Simulation summary

a-La2Si2O7 on InAlAs2 by dielectric-dependent PBE0 (remark: a learned potential made the glass; this method failed its lab check) → theoretical Eg of the dielectric 6.751 eV
a-Ti0.6La0.4O1.8 on 4H-SiC by dielectric-dependent PBE0 (remark: a learned potential made the glass) → theoretical Eg of the dielectric 5.030 eV
a-Hf0.9Y0.1O1.95 on 1L WS2 by dielectric-dependent PBE0 (remark: a learned potential made the glass; this method failed its lab check) → theoretical Eg of the dielectric 6.169 eV
a-SiO0.44N1.04 on SiGe3 by dielectric-dependent PBE0 (remark: a learned potential made the glass; this method failed its lab check) → theoretical Eg of the dielectric 5.788 eV
a-Si0.6P0.4O2.2 on 1L WS2 by dielectric-dependent PBE0 (remark: a learned potential made the glass; this method failed its lab check) → theoretical Eg of the dielectric 9.756 eV
a-Sc0.6Sn0.4O1.7 on 4H-SiC by dielectric-dependent PBE0 (remark: a learned potential made the glass) → theoretical Eg of the dielectric 4.645 eV
a-Al0.8Si0.2O0.97N0.42 on GaN by dielectric-dependent PBE0 (remark: a learned potential made the glass) → theoretical Eg of the dielectric 5.904 eV
a-YO1.09N0.27 on Si by dielectric-dependent PBE0 (remark: a learned potential made the glass; this method failed its lab check) → theoretical Eg of the dielectric 3.799 eV
a-Al2Ba2O5 on GaN by dielectric-dependent PBE0 (remark: a learned potential made the glass) → theoretical Eg of the dielectric 5.555 eV
a-AlO1.29N0.14 on 3C-SiC by dielectric-dependent PBE0 (remark: a learned potential made the glass; this method failed its lab check) → theoretical Eg of the dielectric 6.480 eV
amorphous Al0.8Si0.2O1.6 on Si3Ge by dielectric-dependent PBE0 (remark: a learned potential made the glass; this method failed its lab check) → theoretical Eg of the dielectric 7.533 eV
a-Sc0.8Ti0.2O0.97N0.42 on SiGe by dielectric-dependent PBE0 (remark: a learned potential made the glass; this method failed its lab check) → theoretical Eg of the dielectric 3.844 eV
amorphous Ti0.6Al0.4O1.8 on monolayer MoS2 by dielectric-dependent PBE0 (remark: a learned potential made the glass; this method failed its lab check) → theoretical Eg of the dielectric 5.345 eV
a-Sr0.6Hf0.4O1.4 on 4H-SiC by dielectric-dependent PBE0 (remark: a learned potential made the glass) → theoretical Eg of the dielectric 5.570 eV
amorphous Hf0.5Pr0.5O1.27N0.32 on GaN by dielectric-dependent PBE0 (remark: a learned potential made the glass; 4f levels left out) → theoretical Eg of the dielectric 4.278 eV
a-Ti0.7Sc0.3O1.85 on GaN by dielectric-dependent PBE0 (remark: a learned potential made the glass) → theoretical Eg of the dielectric 4.880 eV
amorphous Hf0.6La0.4O1.54N0.17 on GaN by dielectric-dependent PBE0 (remark: a learned potential made the glass) → theoretical Eg of the dielectric 4.841 eV
a-Ba0.7Si0.3O1.3 on 4H-SiC by dielectric-dependent PBE0 (remark: a learned potential made the glass) → theoretical Eg of the dielectric 5.482 eV
a-Tm0.9La0.1O1.5 on Ga2AsSb by dielectric-dependent PBE0 (remark: a learned potential made the glass; this method failed its lab check; 4f levels left out) → theoretical Eg of the dielectric 5.623 eV
a-Ga0.6In0.4O1.5 on GaN by dielectric-dependent PBE0 (remark: a learned potential made the glass) → theoretical Eg of the dielectric 3.628 eV
a-Ga0.9Zn0.1O1.45 on InGaAs2 by dielectric-dependent PBE0 (remark: a learned potential made the glass; this method failed its lab check) → theoretical Eg of the dielectric 4.538 eV
amorphous Ti0.6Hf0.4O2 on GaN by dielectric-dependent PBE0 (remark: a learned potential made the glass) → theoretical Eg of the dielectric 4.914 eV
a-B0.6Ba0.4O1.3 on GaN by dielectric-dependent PBE0 (remark: a learned potential made the glass) → theoretical Eg of the dielectric 6.935 eV
a-Dy0.9Si0.1O1.33N0.15 on 4H-SiC by dielectric-dependent PBE0 (remark: a learned potential made the glass; 4f levels left out) → theoretical Eg of the dielectric 4.736 eV